According to PBEsol on r2SCAN+rVV10 geometries, a free-standing (111) film of 5 cation layers cut from monoclinic (P21/c) Hf0.5Zr0.5O2 (Hf and Zr in alternate planes, bare) (remark: not checked against measurements) has a surface energy (mean of both faces) of 1.34 J/m², an energy relative to the bulk monoclinic (P21/c) phase of 409.6 meV per cation and a magnitude of the difference between its faces' vacuum levels of 0.00 eV.
At the LDA on r2SCAN+rVV10 geometries level, brookite TiO₂(001) (Pbca, free-standing slab, 6 cation layers) (indexed with a = 9.2 Å, b = 5.4 Å, c = 5.1 Å, O adatoms in a peroxo configuration, 2 per 50 Å² cell on each face) (remark: not checked against measurements) shows a surface energy (mean of both faces, relative to the crystal and free O2 at 0 K) of 1.33 J/m², an energy change from the bare film (per O added as a peroxide, taking up O2, negative if favorable) of 0.011 eV and a magnitude of the difference between its faces' vacuum levels of 0.07 eV.
According to r2SCAN+rVV10, an m-ZrO₂ (111) slab in vacuum (P21/c, 5 cation layers) (3 H₂O adsorbed on each surface per 49 Å² cell) (remark: this method missed its lab check) has a surface energy (mean of both faces, relative to the crystal and free H2O at 0 K) of 0.11 J/m² and an energy change from the bare film (per H2O taken up, negative if favorable) of -1.492 eV.
According to r2SCAN+rVV10, a vacuum-separated HfO₂ (111) slab containing 8 cation planes and constructed from the non-centrosymmetric orthorhombic structure (space group Pca2_1) (c as polar axis, positive polar surface functionalized with OH⁻ and negative one with H⁺, areal density 1 per 45 Å² each) (remark: not checked against measurements) has a surface energy (mean of both faces, relative to the crystal and free H2O at 0 K) of 1.28 J/m², an energy relative to the bulk monoclinic (P21/c) phase and free H2O at 0 K of 269.9 meV per cation, an energy of the crystal that it was cut from relative to the bulk monoclinic (P21/c) phase of 44.8 meV per cation and an energy change from the bare film (per pair of charges put on the faces, taking up H2O, negative if favorable) of -3.346 eV.
According to r2SCAN+rVV10, a free-standing α-Al₂O₃(11-20) slab (corundum, R-3c) with 6 cation layers (+2% biaxially strained bare slab, indexed to a 4.8 × 4.8 × 13.0 Å cell) (remark: not checked against measurements) has a surface energy (mean of both faces, relative to the equally strained crystal) of 2.50 J/m², an energy relative to the bulk α (corundum, R-3c) phase without strain of 508.9 meV per cation, an energy of the equally strained crystal that it was cut from relative to the bulk α (corundum, R-3c) phase without strain of 28.0 meV per cation and a magnitude of the difference between its faces' vacuum levels of 0.00 eV.